Simulation summary

* Cd5HgO6 (C2/m): r²SCAN DOS within ~0.4 eV of E_F 0.247 states/eV per atom
* CuGa2Mn (P4/mmm): GGA-PBEsol (remark: without LO-TO splitting) highest-frequency Γ mode without LO–TO splitting 255 cm⁻¹
* Pt7Ta (Fm-3m): PET-MAD-S 1.6 (machine-learned potential) K_0 237 GPa
* Br6CdCrK (P312), (0001)-plane biaxial strain: -1%: r²SCAN calculated E_gap 2.22 eV